- CS2 (carbon disulfide) in No. 136: r2SCAN+D3(BJ) bulk elastic modulus 5 GPa